formula; system; method; remark; result
Si2H6 adsorbed on fluorinated bixbyite Y2O3(111) with 3.1 bridging F per nm²; non-dissociative adsorption, θ = 0.52 nm⁻²; r2SCAN+rVV10; some Bader basins are ill defined; Bader charge on the adsorbate (net, positive for electron loss) 0.03 e
aniline adsorbed on hydroxylated MgO(111), with 13.1 bridging OH per nm²; coverage 1.09 per nm², intact; r2SCAN+rVV10; -; "Bader charge on the adsorbate (net, positive for electron loss) 0.00 e; shift in the local vacuum level above the surface upon adsorption 0.77 eV"
W(NtBu)2(NMe2)2 adsorbed on bare β-Ga2O3(010); non-dissociative adsorption, θ = 0.49 nm⁻²; r2SCAN+rVV10; the surface is metastable, as it has a lower form; "Bader charge on the adsorbate (net, positive for electron loss) 0.34 e; shift in the local vacuum level above the surface upon adsorption -1.18 eV"
AlH(CH3)2 adsorbed on Al/Ni-terminated NiAl(110) precovered with 1.2 iPr-dad per nm²; 1.64 nm² cell, iPr-dad: 1,4-diisopropyl-1,4-diazabutadiene; rev-vdW-DF2; -; "Bader charge on the adsorbate (net) 0.11 e; Δφ on adsorption -0.01 eV; ω_max of the adsorbate (harmonic) 2991 cm⁻¹"
adsorption system of MoCl5 on hydroxylated In2O3(111) (bixbyite), 3.4 bridging OH nm^-2; non-dissociative adsorption, θ = 0.56 nm⁻²; r2SCAN+rVV10; "partly dissociated, with a bond stretched by over 18%; at best metastable, as a reacted form is lower in r2SCAN+rVV10; a bond of the surface opens"; "Bader charge on the adsorbate (net, positive for electron loss) -0.59 e; shift in the local vacuum level above the surface upon adsorption 1.32 eV; absolute Hirshfeld spin moment of the adsorbate 1.04 μ_B"
SiF4 adsorbed on hydroxylated wurtzite ZnO(0001), with 5.6 bridging OH per nm²; coverage 0.92 per nm², intact; r2SCAN+rVV10; "the slab has an unscreened polarization field; a bond of the surface opens"; "Bader charge on the adsorbate (net, positive for electron loss) -0.11 e; shift in the local vacuum level above the surface upon adsorption 1.45 eV"
SiH2I2 on unpassivated, bare Al(111); non-dissociative adsorption, θ = 0.91 nm⁻²; r2SCAN+rVV10; some Bader basins are ill defined; Bader charge on the adsorbate (net, positive for electron loss) -1.39 e
NH2 adsorbate on Ru(0001) with a preadsorbed Me-amd density of 1.9 nm⁻²; 1.59 nm² cell, Me-amd: N,N'-dimethylacetamidinate; rev-vdW-DF2; -; "Bader charge on the adsorbate (net) -0.38 e; Δφ on adsorption -0.02 eV; ω_max of the adsorbate (harmonic) 3391 cm⁻¹"
Ta(CO)2 on N-terminated ε-TaN(10-11); -; rev-vdW-DF2; -; "Bader charge on the adsorbate (net) -1.14 e; Δφ on adsorption at 1.12 nm² per adsorbate 0.11 eV; ω_max of the adsorbate (harmonic) 1167 cm⁻¹"
SiH3 adsorbed on the Si-terminated Mo3Si(110) surface pre-covered by 5.9 O nm⁻²; surface cell area 1.35 nm²; rev-vdW-DF2; -; "Bader charge on the adsorbate (net) -0.27 e; Δφ on adsorption -0.20 eV; ω_max of the adsorbate (harmonic) 2203 cm⁻¹"
SiMe3Cl adsorbed on GaN(10-10), with one OH on each top Ga and one H on each top N; non-dissociative adsorption, θ = 1.01 nm⁻²; r2SCAN+rVV10; at best metastable, as a reacted form is lower in r2SCAN+rVV10; "Bader charge on the adsorbate (net, positive for electron loss) 0.01 e; shift in the local vacuum level above the surface upon adsorption -0.54 eV"
Al(CH3)2Cl adsorbed on Al/Sc-terminated Al3Sc(111) precovered with 5.2 I per nm²; 1.16 nm² cell; rev-vdW-DF2; the layer rearranges into a higher form than its reference, and a lower one may exist; "Bader charge on the adsorbate (net) -0.05 e; Δφ on adsorption -0.01 eV; ω_max of the adsorbate (harmonic) 3018 cm⁻¹"
SiH2Cl2 adsorbed on Si-terminated PtSi(011) (axes b < a < c) precovered with 3.8 CH3 per nm²; surface cell area 1.58 nm²; rev-vdW-DF2; -; "Bader charge on the adsorbate (net) -0.06 e; Δφ on adsorption 0.32 eV; ω_max of the adsorbate (harmonic) 2218 cm⁻¹"
SiH4 adsorbed on Si-terminated NiSi2(111) precovered with 1.7 PF3 per nm²; 1.15 nm² cell; rev-vdW-DF2; -; "Bader charge on the adsorbate (net) -0.02 e; Δφ on adsorption 0.02 eV; ω_max of the adsorbate (harmonic) 2176 cm⁻¹"
CO2 adsorbed on bare β-Si3N4(0001); coverage 0.67 per nm², intact; r2SCAN+rVV10; the surface is metastable, as it has a lower form; "Bader charge on the adsorbate (net, positive for electron loss) -0.62 e; shift in the local vacuum level above the surface upon adsorption -0.01 eV"
SiH(CH3)3 adsorbed on Mo(110) precovered with 5.3 Br per nm²; 1.12 nm² cell; rev-vdW-DF2; the layer rearranges into a higher form than its reference, and a lower one may exist; "Bader charge on the adsorbate (net) 0.00 e; Δφ on adsorption -0.51 eV; ω_max of the adsorbate (harmonic) 3041 cm⁻¹"
adsorbed NH2 on Rh(211) with preadsorbed NH at 9.4 per nm²; surface cell area 1.07 nm²; rev-vdW-DF2; -; "Bader charge on the adsorbate (net) -0.26 e; Δφ on adsorption -0.27 eV; ω_max of the adsorbate (harmonic) 3414 cm⁻¹"
adsorbed cyclic CCHCHCHCHCH on the Ti5Si3(0001) surface exposing both Si and Ti; -; rev-vdW-DF2; the program warned about an electronic state; "Bader charge on the adsorbate (net) -1.32 e; Δφ on adsorption at 1.44 nm² per adsorbate -0.36 eV; ω_max of the adsorbate (harmonic) 3114 cm⁻¹"
SiCl3 adsorbed on Si-terminated IrSi(011) (axes b < a < c) precovered with 10.2 P per nm²; 1.57 nm² cell; rev-vdW-DF2; "the surface itself rearranges; an adsorbed state may be short-lived"; "Bader charge on the adsorbate (net) 0.29 e; Δφ on adsorption 0.23 eV; ω_max of the adsorbate (harmonic) 548 cm⁻¹"
atomic H adsorbed on Ru/Si-terminated CsCl-type RuSi(110) precovered with 10.3 Si per nm²; surface cell area 0.97 nm²; rev-vdW-DF2; -; "Bader charge on the adsorbate (net) -0.60 e; Δφ on adsorption -0.09 eV; ω_max of the adsorbate (harmonic) 2055 cm⁻¹"
CH2CH2I adsorbed on Ir(111) precovered with 3.1 acac per nm²; 1.61 nm² cell, acac: acetylacetonate; rev-vdW-DF2; "the layer rearranges into a higher form than its reference, and a lower one may exist; an adsorbed state may be short-lived; the layer has a lower arrangement that the search missed; the search may have missed a lower arrangement of the layer"; "Bader charge on the adsorbate (net) -0.22 e; Δφ on adsorption 0.53 eV; ω_max of the adsorbate (harmonic) 3081 cm⁻¹"
SiMe4 adsorbed on Si(111), with one Cl on each top Si atom; non-dissociative adsorption, θ = 0.87 nm⁻²; r2SCAN+rVV10; -; "Bader charge on the adsorbate (net, positive for electron loss) 0.00 e; shift in the local vacuum level above the surface upon adsorption 0.02 eV"
CF2 adsorbate on a (111) diamond face whose top carbon atoms each carry one hydrogen atom; non-dissociative adsorption, θ = 1.14 nm⁻²; r2SCAN+rVV10; -; "Bader charge on the adsorbate (net, positive for electron loss) -0.04 e; shift in the local vacuum level above the surface upon adsorption 0.04 eV"
SiHI2 adsorbed on Ni-terminated δ-Ni2Si(100) (axes b < a < c) precovered with 22.9 Ni per nm²; surface cell area 1.05 nm²; rev-vdW-DF2; an adsorbed state may be short-lived; "Bader charge on the adsorbate (net) 0.15 e; Δφ on adsorption -0.07 eV; ω_max of the adsorbate (harmonic) 1528 cm⁻¹"